Compound & System & Functional & Lowest zone-center optical phonon frequency (negative if imaginary) [cm-1] \\
\hline
orthopyroxene MgGeO3 & -2.25% biaxial strain in the (001) plane, other dimensions held & rigid-ion Morse (force field) & 48.08 \\